ScBrI2 in C2/m by LDA+SOC => directionally averaged hole effective mass (harmonic mean) 0.505 m₀
Pb2HgSSe2 in P3m1 by r2SCAN+SOC => directionally averaged hole effective mass (harmonic mean) 0.232 m₀
Mg4HgZnTe6 in P3m1 by DFT (r2SCAN) => directionally averaged hole effective mass (harmonic mean) 0.299 m₀
Y3Sc2InN6 in C2/m by DFT (PBEsol) => directionally averaged hole effective mass (harmonic mean) 0.451 m₀, Hill-averaged shear modulus G_H 118.5 GPa, aggregate Young's modulus Y (VRH) 291.3 GPa, Hill-averaged Poisson ratio 0.230, longitudinal sound speed in the polycrystalline material 7.566 km s⁻¹
CsNa2LaBr6 in R3 by LDA+SOC (remark: doubtful) => directionally averaged hole effective mass (harmonic mean) 1.937 m₀
Rb2NbSeI2Br3 in Fmm2 by DFT (PBEsol) (remark: doubtful) => directionally averaged hole effective mass (harmonic mean) 1.081 m₀
MgBeZn2S4 in P3m1 by DFT (PBEsol) => directionally averaged hole effective mass (harmonic mean) 0.569 m₀, Hill-averaged shear modulus G_H 30.04 GPa, aggregate Young's modulus Y (VRH) 79.46 GPa, C11 114.8 GPa, C12 54.42 GPa
Ca4BiTe2Br in I4/mmm by DFT (PBEsol) => directionally averaged hole effective mass (harmonic mean) 0.399 m₀, Hill-averaged shear modulus G_H 22.20 GPa, aggregate Young's modulus Y (VRH) 55.16 GPa, C11 88.64 GPa, C12 12.85 GPa
Ba5OSe4 in Immm by SCAN+rVV10 => directionally averaged hole effective mass (harmonic mean) 0.591 m₀
Sr2CrTaO6 in I4/m by DFT (r2SCAN) (remark: not the ground state; doubtful) => directionally averaged hole effective mass (harmonic mean) 3.020 m₀
Cd7S4Te3 in Imm2 by DFT (r2SCAN) => directionally averaged hole effective mass (harmonic mean) 0.275 m₀, ω_max(Γ) of the simulation cell 281.2 1/cm
Li4CdN2 in R-3m by DFT (r2SCAN) => directionally averaged hole effective mass (harmonic mean) 1.211 m₀